Computed values

MACE-MPA-0 (machine-learned potential) run on N8 Nb1 Ta3 Zn2 (R-3m) (remark: doubtful: the cell and its end members may not have kept one structure) finished: energy of mixing from ZnTa2N4 and ZnNb2N4 in the Fd-3m structure = 0.384 meV/atom